Calculated properties

HfSiO4 in I41/amd, Cu on Si's site | r²SCAN with HSE06 band edges (remark: less sure for a partly filled d or f shell; an unsure finite-size correction; the host's gap may be too narrow; this method missed its lab check) | (2-/3-) charge transition level above the VBM 5.34 eV | (2-/3-) charge transition level below the CBM 1.91 eV
CH3 adsorbed on Al-terminated RuAl(100) precovered with 1.9 dmbd per nm², 1.61 nm² cell, dmbd: 2,3-dimethylbutadiene | rev-vdW-DF2 | sum of net atomic Bader charges over the adsorbate -0.79 e | adsorption-induced work function change 0.15 eV | highest unscaled harmonic adsorbate frequency ω_max 2957 cm⁻¹
ordered Hf0.5Zr0.5O2 in #7, substitutional Sr on the Hf site adjacent to substitutional Ta on the Hf site, polar orthorhombic phase, Hf and Zr in alternate (001) planes, charge -2, spin 1/2, about C1 symmetry, nucleus: O with 1 Ta at 2.13 Å, 2 Zr at 2.17 to 2.20 Å and 1 Hf at 2.24 Å, 2.13 Å from the atom with the most spin | r²SCAN on HSE06 geometries | CQ(¹⁷O) 0.92 MHz | Voronoi atomic spin population ρ 0.040 electrons
a-InZnO (In:Zn = 1:1), O atom (neighbours Zn at 1.97 Å (which has 4 O), Zn at 2.02 Å (4 O), In at 2.15 Å (5 O), In at 2.32 Å (5 O)), sample 5, generated by quenching, no defect introduced | r²SCAN (remark: not checked against measurements; a learned potential made the glass) | initial-state O 1s binding energy relative to the average for oxygen in the defect-free film 0.17 eV
CH4 on θ-CuAl2(101), Al/Cu termination | detailed balance with unit sticking on rev-vdW-DF2 (remark: this method missed its lab check on binding energies) | log₁₀ of the desorption rate coefficient in s⁻¹ at 200 °C 11.3 | log₁₀ of the desorption rate coefficient in s⁻¹ at 300 °C 11.3 | log₁₀ of the desorption rate coefficient in s⁻¹ at 400 °C 11.3
near-interfacial N_i defect in a SiO2/Si3N4 stack, in a-SiO2, 5.6 Å from interface 1, bonded to 1 O + 1 Si for q = 0 and 1 O + 2 Si for q = -1 | r²SCAN (remark: one site in one model; shallow levels aren't counted) | thermodynamically stable charge state with EF at the valence band maximum of amorphous Si3N4 0.00 e | thermodynamically stable charge state for EF at the a-Si3N4 CBM -1 e
Ru in Fm-3m, in biaxial tension in (100), equal strains in the plane, free along its normal | RPBE | average biaxial true stress at 0.8% equibiaxial strain 3.50 GPa | average biaxial true stress at 2% equibiaxial strain 8.41 GPa | average biaxial true stress at 4% equibiaxial strain 16.1 GPa
gas-phase ion-pair formation e⁻ + ZrH(iPr)3 → Zr(iPr)3⁺ (rearranged) + H⁻ + e⁻ | B2GP-PLYP-D3(BJ)//ωB97X-D3(BJ) (remark: not checked against measurements) | 0 K thermochemical limit for the reaction 7.44 eV
Si-I, Se substitutional adjacent to a lattice vacancy, most stable geometry for each charge state | r²SCAN | lowest principal elastic dipole moment at charge +1 and EF = Ev (positive sign: defect expands the lattice) -18.3 eV | intermediate principal component of the defect elastic dipole in charge state +1, Fermi energy at the valence-band maximum, positive for a defect that expands the host -3.1 eV | maximum eigenvalue of the elastic dipole tensor Pij for q = +1 and EF = E_VBM (positive = expansive) 3.5 eV
bond scission SiH3Cl* → SiH3* + Cl* on Ni/Si-terminated NiSi(111) bearing 1.9 coadsorbed dimethylaminopropoxide (dmap) per nm², 1.54 nm² cell, dmap: 1-dimethylamino-2-propoxide | optB88-vdW//rev-vdW-DF2 (remark: not checked against measurements; the layer has a lower arrangement that the search missed) | reaction energy with each species adsorbed separately -1.07 eV
Ta(NtBu)(NEt2)3 adsorbed on bare hexagonal La2O3(0001), molecular adsorbate, areal density 0.62 nm⁻² | r²SCAN+rVV10 (remark: not checked against measurements) | adsorption energy, negative when adsorption is favourable -1.90 eV
an extra Cl atom in amorphous Ir45Ta55, in one cell, at the highest saddle of the easiest endless path, with nearby atoms Ta 2.35, Ir 2.38, Ta 2.38, Ta 2.39, Ir 2.50, Ta 2.91 Å away | r²SCAN (remark: a learned potential made the glass) | QTAIM charge on Cl -0.86 e | estimated partial volume per Cl atom 16.6 Å³ | greatest distance moved by a host atom (one of the tantalum atoms) 0.51 angstrom
MgO in Fm-3m, Ti on Mg's site, charge 0, spin 1, about C2h symmetry, nucleus: O with 5 Mg at 2.07 to 2.12 Å and 1 Ti at 2.14 Å, 2.14 Å from the atom with the most spin, mean of 4 alike | HSE | principal component of A(¹⁷O) with the smallest absolute value -2.51 MHz | ¹⁷O A-tensor eigenvalue of intermediate magnitude 2.75 MHz | ¹⁷O A-tensor eigenvalue of largest magnitude 3.25 MHz | core spin-polarisation contribution to A_iso(¹⁷O) 0.64 MHz
non-crystalline In–Ga–Zn oxide with [In]:[Ga]:[Zn] = 1:1:2, O atom (neighbours Ga at 1.88 Å (which has 4 O), Zn at 1.97 Å (4 O), Zn at 1.99 Å (4 O), Zn at 2.13 Å (5 O)), defect-free, melt-quenched sample 8, broadened by 1 eV, energy scale aligned to the experimental peak of ZnO | r²SCAN with a full core hole (remark: such values missed their lab check; a learned potential made the glass) | oxygen K-edge XAS onset (0.25 Mb cross-section threshold) 532.64 eV | O K-edge XAS centroid (528–548 eV) 538.72 eV | oxygen K-edge absorption peak energy (1st of 3 peaks) 534.7 eV | O K-edge absorption peak energy (2nd of 3 peaks) 537.8 eV | O K-edge absorption peak energy (3rd of 3 peaks) 542.7 eV
fluorinated monoclinic HfO2(-111), with 18.3 F per nm², O atom (bonded to O and 3 Hf of the surface) of adsorbed atomic O, coverage 0.76 per nm² | r²SCAN+rVV10 (remark: the surface is metastable, as it has a lower form; a bond of the surface opens) | d(O–O) to the surface 1.49 angstrom | distance from O to the nearest surface Hf atom 2.23 angstrom | longest O–Hf bond length to the surface 2.32 angstrom | z − z(top heavy atom of the adsorbate-free surface) -1.9 angstrom
zinc-blende Si0.5Ge0.5 in #216, F interstitial adjacent to the O interstitial, an ordered alloy, charge 0, spin 1/2, about Cs symmetry, nucleus: Ge with 4 Si at 2.40 Å, 3.83 Å from the atom with the most spin | PBEsol on HSE06 geometries (remark: this charge is never the stable one; sensitive to the k-mesh) | Voronoi atomic spin population ρ 0.036 electrons
amorphous SiO2 surface with 4.1 OH groups per square nanometer, reaction O-H* + (O)2Ta(NMe2)3* → (O)3Ta(NMe2)2* + HNMe2 (later ligand exchange; following O-H* + Ta(NMe2)5 → O-Ta(NMe2)4* + HNMe2 and then O-H* + O-Ta(NMe2)4* → (O)2Ta(NMe2)3* + HNMe2; the grafted Ta is bonded to two O of the surface), simulation cell of area 1.45 nm² | transition-state theory on HSE06-D3(BJ)//r²SCAN+rVV10 (remark: r2SCAN+rVV10 missed its lab check on barriers; a higher saddle may lie on the way; one patch of a glass that a learned potential made) | log10 of the barrier-crossing rate constant (k in s⁻¹) at 100 °C 5.0 | log10 of the barrier-crossing rate constant (k in s⁻¹) at 200 °C 6.7 | log10 of the barrier-crossing rate constant (k in s⁻¹) at 300 °C 7.7 | log10 of the barrier-crossing rate constant (k in s⁻¹) at 400 °C 8.5
THF⁺/Fe(CO)3⁻ ion-pair formation from gas-phase Fe(CO)3(thf) by electron impact, e⁻ + Fe(CO)3(thf) → Fe(CO)3⁻ + THF⁺ + e⁻, thf: tetrahydrofuran | r²SCAN-D4//ωB97X-D3(BJ) (remark: not checked against measurements; a ground state's spin is unsure) | 0 K thermochemical limit for the reaction 8.14 eV
non-crystalline In–Ga–Zn oxide with [In]:[Ga]:[Zn] = 2:3:1, O atom (neighbours Zn at 1.96 Å (which has 4 O), Zn at 2.02 Å (4 O), In at 2.15 Å (5 O), In at 2.20 Å (5 O)), defect-free, melt-quenched sample 1, broadened by 1 eV, energy scale aligned to the experimental peak of ZnO | r²SCAN with half a core hole (remark: not checked against measurements; a learned potential made the glass) | O K-edge absorption cross section at the 1st of 3 peaks 0.87 Mb | O K-edge absorption cross section at the 2nd of 3 peaks 1.11 Mb | O K-edge absorption cross section at the 3rd of 3 peaks 0.57 Mb
InAlP2 in P-4m2, interstitial W | HSE (remark: a lower state may be missing; a charge may not be stable; this method missed its lab check) | highest stable charge state 3 e
heavily calcium-doped InP (F-43m, 1.2×10²¹ dopant atoms/cm³ on 6.25% of the indium sites), periodically arranged neutral impurities, cell dimensions from r2SCAN+rVV10 for the undoped crystal, no spin-orbit interaction | LAK on r²SCAN geometries (remark: not checked against measurements) | penetration of the Fermi level into the valence band of the impurity-free host with as many holes in a uniform negative background 0.256 eV
4H-SiC, Au interstitial, 4H polytype, charge 0, spin 1/2, about C1 symmetry, nucleus: C with 4 Si at 1.88 to 1.91 Å, 2.78 Å from the atom with the most spin | HSE (remark: this charge is never the stable one) | smallest-magnitude principal value of the ¹³C hyperfine tensor 15.3 MHz | intermediate-magnitude principal value of the ¹³C hyperfine tensor 15.6 MHz | principal ¹³C hyperfine coupling constant of largest magnitude 24.3 MHz | part of the ¹³C hyperfine constant a_iso due to core-electron spin polarization -2.18 MHz
hexagonal MoTe2, substitutional Zn on the Mo site | r²SCAN+rVV10 (remark: the spin is unsure) | unpaired electron count at charge +2 2 | unpaired electron count at charge -2 2 | μ_Zn in the PAW sphere at defect charge state q = +2 0.02 μB | μ_Zn in the PAW sphere at defect charge state q = -2 0.01 μB
HfO2/SiO2 on Si(001), O atom (bonded to 3 Hf at 2.02 to 2.25 Å; 2.3 Å from the defect's centre; 3.3 Å into the amorphous HfO2 from the SiO2/HfO2 interface nearest the channel's upper face) at an O vacancy (charge +2; 2.7 Å into the amorphous HfO2 from the SiO2/HfO2 interface nearest the channel's upper face) in a stack | r²SCAN ΔSCF on HSE06 geometries (remark: atoms' shifts narrowly missed their lab check; one small model of the interface; a final state kept from drawing electrons into an empty level; includes this model's interface dipole) | EB(O 1s) − mean EB(O 1s, interior of defect-free a-SiO2 on the upper channel face) -0.87 eV
initially unterminated α-Al2O3(0001) carrying O-to-2 Cl replacements at 5.1 per nm², recoil ejection of AlCl from the surface, kick along the outward normal to the group fragment of 1 Al and 1 Cl as a whole with ligands that it shared with its neighbours, which has 2 Al-O, 2 Al-Cl and 1 Cl-Al bonds to the surface and whose Al lies 4.32 Å below the highest atom, 1.37 nm² cell at 0 K, one trajectory after a recoil of 9.972 eV, the departing fragment being the kicked atoms with any ligands that hung on them, less any that have broken away | r²SCAN molecular dynamics (remark: may be off, as the trajectory didn't conserve energy well) | magnetization inside the outgoing fragment's atomic spheres at 9.49 fs 0.00 μB | magnetization inside the outgoing fragment's atomic spheres at 21.61 fs 0.00 μB | magnetization inside the outgoing fragment's atomic spheres at 35.12 fs 0.00 μB | magnetization inside the outgoing fragment's atomic spheres at 53.47 fs 0.00 μB | magnetization inside the outgoing fragment's atomic spheres at 87.62 fs 0.00 μB | magnetization inside the outgoing fragment's atomic spheres at 124.42 fs 0.00 μB
elementary step SiHOC(CH3)(CHC(CH3)(O))* → SiH* + acac* on Sc/Si-terminated ScSi(010), axis setting c < a < b, acac: acetylacetonate | rev-vdW-DF2 (remark: this method missed its lab check) | activation energy from the adsorbed reactant 0.37 eV
amorphous Ga-Zn oxide (Ga:Zn = 2:1), O atom (bonded to 3 Ga at 1.86 to 1.88 Å) (the highest in coupling of 3 such), defect-free, quenched sample 8 | LAK on r²SCAN geometries (remark: such values missed their lab check; a learned potential made the glass) | C_Q(¹⁷O) 5.48 MHz
Si3Ge (P-4m2) with B on 0.521% of the Si sites (1.9×10²⁰ cm⁻³), ordered alloy, periodic array of neutral dopants, site beside 4 Si, at the undoped r2SCAN lattice, site symmetry -42m | r²SCAN (remark: not checked against measurements; another form is close in energy, and other methods may prefer it) | change in the hole Fermi energy due to spin-orbit coupling (measured down from the valence band edge, rigid-band undoped host, same hole count) 0.035 eV
bulk ZnO (P63mc) in which cerium occupies 2.78% of the zinc positions (impurity density 1.2×10²¹ cm⁻³), supercell with periodic neutral dopants, lattice constants from r2SCAN for the undoped host, m site, no spin-orbit | LAK on r²SCAN geometries (remark: not checked against measurements; another form is close in energy, and other methods may prefer it) | Ce character of the CBM 1.7 % | CBM exchange splitting ΔEex (minority − majority) 0.012 eV
clean gold (111) surface, ordered monolayer of the alkyne C6H10 (R-C≡CH → RCC* + ½ H2, R = butyl) | r²SCAN+rVV10 on rev-vdW-DF2 geometries (remark: this kind of calculation missed its lab check; without the herringbone reconstruction) | optimal packing density among 3.92, 4.58 and 5.49 (lowest energy per molecule) 3.92 molecules/nm²
amorphous Ga2O3 (a-Ga2O3), Ga atom (with a share of the trapped electrons; neighbours O at 1.94, 1.96, 2.02 and 2.02 Å; nearest metal Ga at 2.42 Å; 3.49 Å from the defect) at an O vacancy holding one H (charge -1; as H on metal; the missing O was bonded to 3 Ga; nearest metals Ga at 1.9 Å, Ga at 2.0 Å, Ga at 2.2 Å, Ga at 3.0 Å and Ga at 3.2 Å) | HSE06 on r²SCAN geometries (remark: such values missed their lab check; a learned potential made the glass; metals trap two of the electrons) | gallium-71 quadrupolar coupling C_Q -16.7 MHz | EFG tensor asymmetry 0.40
amorphous SiCN:H with a hydrogen content of 21 at.% (simulation cell Si46N32C26H28), reaction Si-H + HBr → Si-Br + H2 of one molecule with one Si-H bond, at one 1.49 Å Si–H bond selected for a low transition-state energy, attacked Si coordinated by 1 H and 3 C, leaving H by 1 Si | r²SCAN+rVV10 (remark: barely checked against measurements; the glass is a bond-switching model; this glass's gap and easiest reactions may be those of defects; probably about 0.2 eV too low, to judge by coupled cluster on molecules) | transition state energy ETS (referenced to the free gas and pristine glass) 0.56 eV | Ea (from the molecule's lowest state next to the bond) 0.73 eV